Calculated properties

Within r2SCAN meta-GGA, PtInGe (P4/nmm) is found to have a ΔEf of -0.45 eV/atom.
MnN (P-1) was studied in r2SCAN meta-GGA, where its ΔEf equals -0.52 eV/atom.
Within r2SCAN meta-GGA, Sr6Ag5 (Immm) is found to have a ΔEf of -0.20 eV/atom.
Within r2SCAN meta-GGA, Ba3As2P4O16 (C2/c) is found to have a ΔEf of -2.57 eV/atom.
Ti2Ni2AlSb (I-42d) was studied in r2SCAN meta-GGA, where its ΔEf equals -0.63 eV/atom.
Mn2CoZn (P4mm) was studied in r2SCAN meta-GGA, where its ΔEf equals -0.11 eV/atom.
Within r2SCAN+rVV10, Ag3VTe4 (Pmn2_1) is found to have a ΔEf of -0.09 eV/atom.
Sr6MgSi2 (Immm) was studied in r2SCAN meta-GGA, where its ΔEf equals -0.26 eV/atom.
TaNb2Ge2 (P4/mbm) was studied in r2SCAN meta-GGA, where its ΔEf equals -0.46 eV/atom.
LaY2As2 (P4/mbm) was studied in r2SCAN+rVV10, where its ΔEf equals -1.35 eV/atom.
Within r2SCAN meta-GGA, LaPtGe (Imm2) is found to have a ΔEf of -1.18 eV/atom.
Within r2SCAN meta-GGA, La2Ta3Si4 (P2_1/c) is found to have a ΔEf of -0.63 eV/atom.
Within r2SCAN+rVV10, Tl3Cd2UTe6 (C2/m) is found to have a ΔEf of -0.52 eV/atom.
Within r2SCAN meta-GGA, ordered Zr0.5Ti0.5Mo7 (Cmmm) is found to have a ΔEf of -0.03 eV/atom.
La2NiAgZn (P2_1/m) was studied in r2SCAN meta-GGA, where its ΔEf equals -0.32 eV/atom.
NbFe4Al3 (P4/mmm) was studied in r2SCAN meta-GGA, where its ΔEf equals -0.19 eV/atom.
Within r2SCAN meta-GGA, PtGe2 (Cmce) is found to have a ΔEf of -0.24 eV/atom.
Ba(IO3)2·H2O (C2/c) was studied in r2SCAN meta-GGA, where its ΔEf equals -1.11 eV/atom. In experiments on Ba(IO3)2·H2O (C2/c), the formation enthalpy is -1337 kJ/mol for Ba(IO3)2(H2O), or -1.155 eV/atom (monoclinic, 298 K).
Within r2SCAN+rVV10, BaPd2SnSe4 (I-42m) is found to have a ΔEf of -0.84 eV/atom.
LuRu2Si2 (I4/mmm) was studied in r2SCAN meta-GGA, where its ΔEf equals -0.93 eV/atom.
C22H28K2O14 (P-1) was studied in r2SCAN+rVV10, where its ΔEf equals -0.62 eV/atom.
CoInCrS3 (P2_1/m) was studied in r2SCAN meta-GGA, where its ΔEf equals -0.63 eV/atom.
FeNi15Sb4 (P4/mmm) was studied in r2SCAN meta-GGA, where its ΔEf equals -0.09 eV/atom.
Within r2SCAN meta-GGA, SrMgCo2Ge2 (P-3m1) is found to have a ΔEf of -0.30 eV/atom.